First-principles data

* surface reaction CHC(O)CHC(C)O* + O* ⟶ CC(O)CHC(C)O* + OH* on the Mo(111) slab: rev-vdW-DF2 (remark: this method missed its lab check) activation barrier from the separately adsorbed reactants 1.18 eV